Within DFT-PBEsol, SrCd5O6 [C2/m, monoclinic] is found to have a bulk modulus B of 132 GPa.